Calculations on VTi3C4 (I4/mmm) with GFN1-xTB (tight binding) yield a min. optical phonon freq. at Γ (imag. as negative) of 248.0 cm^-1.

Calculations on K2TiBr4Cl2 (I4/mmm) with DFT (r2SCAN) yield a min. optical phonon freq. at Γ (imag. as negative) of -34.71 cm^-1, an average ε∞ of 3.609 and a mean long-wavelength refractive index of 1.900.

With PET-OMat-S (machine-learned potential), we obtain for Ir4PdPt3 (I4/mmm) a min. optical phonon freq. at Γ (imag. as negative) of 75.80 cm^-1.

Calculations on PdNiO2 (R-3m) (-1% biaxial strain in the (0001) plane) with MACE-MPA-0 (machine-learned potential) yield a min. optical phonon freq. at Γ (imag. as negative) of 108.8 cm^-1.

Calculations on Ca3N2 (tricalcium dinitride) (C2/m) with DFT-PBEsol yield a min. optical phonon freq. at Γ (imag. as negative) of 79.43 cm^-1.

Calculations on Sb3GaN2As2 (Cmm2) (fixed In3GaN2As2 cell) with PET-OMat-S (machine-learned potential) yield a min. optical phonon freq. at Γ (imag. as negative) of -129.9 cm^-1.

With DFT-PBEsol, we obtain for AlB2-type ScZn2 a min. optical phonon freq. at Γ (imag. as negative) of 115.5 cm^-1.

With hybrid DFT (HSE06), we obtain for hexagonal FeGe (P6/mmm) a min. optical phonon freq. at Γ (imag. as negative) of 95.12 cm^-1.

Calculations on PdNi2InSb (P3m1) (at 2.5 GPa) with MACE-MPA-0 (machine-learned potential) yield a min. optical phonon freq. at Γ (imag. as negative) of 73.90 cm^-1.

With DFT (r2SCAN), we obtain for InAl5As3P3 (P3m1) (-2% equibiaxial strain in (0001)) a min. optical phonon freq. at Γ (imag. as negative) of 39.27 cm^-1.

Calculations on Nb2TiSiC4 (P3m1) (applied [1-100]–[0001] shear of +4.5%) with PET-OMat-S (machine-learned potential) yield a min. optical phonon freq. at Γ (imag. as negative) of 69.05 cm^-1.

With DFT (LDA), we obtain for Sn2Pb2S2TeSe (Pm) a min. optical phonon freq. at Γ (imag. as negative) of 28.92 cm^-1.

Calculations on CsNaPdH2 (I4mm) with PET-MAD-S 1.6 (machine-learned potential) yield a min. optical phonon freq. at Γ (imag. as negative) of -29.33 cm^-1.

Calculations on K2TeSe3 (Cc) with DFT-PBEsol yield a min. optical phonon freq. at Γ (imag. as negative) of 43.55 cm^-1, an average ε∞ of 5.396 and a mean long-wavelength refractive index of 2.323.

With PET-MAD-S 1.6 (machine-learned potential), we obtain for BaMgOPo (P6_3mc) (+3% equibiaxial strain in (0001)) a min. optical phonon freq. at Γ (imag. as negative) of 39.87 cm^-1.

With hybrid DFT (HSE06), we obtain for MgHgBeS3 (Imm2) (-1.5% equibiaxial strain in (001)) a min. optical phonon freq. at Γ (imag. as negative) of 40.03 cm^-1.